DFT results

Q: What does HSE06 give for La3ScLu4S12 (Pm)?
A: The calculated bandgap energy is 3.06 eV.

Q: What does N12 give for Fe substituting for Ni in CrPt2Ni (I-4m2) (1 in 8)?
A: The mean density of states in a window of roughly ±0.4 eV centred on EF is 1.172 states/eV per atom, the spin polarization around the Fermi energy is -3.34 %, the net spin magnetic moment per cell is 3.485 μB and the maximum atom-resolved spin moment is 2.517 μB.

Q: What does optB88-vdW give for hexagonal AgIn3Ir2Y3 (P-62m)?
A: The calculated bandgap energy is 0.00 eV.

Q: What does r2SCAN give for the (001) surface of AuAg3 (Cmcm) (9.4 Å film) (remark: doubtful: the k-mesh, or the interpolation on it, may be too coarse)?
A: The vacuum work function is 4.45 eV.